DFT results

r2SCAN run on cubic Ag1 Cl6 Cs2 Rh1 (Fm-3m) finished: formation energy = -1.45 eV atom⁻¹